First-principles data

r2SCAN+DMFT at 600 K with a fixed double counting run on iron ditelluride (#12), double counting: fixed, bands: r2scan, kelvin: 600 finished: relative DMFT spectral weight of the magnetic ions at the poorer gap edge (taken as 0 for no gap or a gap set by a wide band) = 0.00 %
DFT-r2SCAN run on Zr₄TaW₂Tc₃C₅ (#123) finished: magnetization M = 0.00 μB/atom
r2SCAN+rVV10 run on Ni₂Sb₂Se₅ (#12) finished: density = 6.28 g/cm^3, energy relative to competing phases = 54 meV per atom, energy of cohesion = 3.49 eV per atom
DFT-r2SCAN run on Mn4RhAl (Amm2) finished: bulk elastic modulus = 108 GPa